Computed values

| formula | case | theory | remark | C_Q(¹⁷O) [MHz] |
|---|---|---|---|---|
| amorphous InGaZnO$_4$ cooled from the melt at 270 K/ps | O atom (bonded to 2 In and 1 Ga; to 2 In, 1 Ga and 1 Zn without the defect; 3.46 Å from the defect) at interstitial H (charge +1; as a hydroxyl; nearest metals Zn at 2.6 Å, Zn at 2.6 Å, Zn at 2.7 Å, In at 2.9 Å and Ga at 3.1 Å) | HSE06 on r2SCAN geometries | such values missed their lab check; a learned potential made the glass | 3.18 |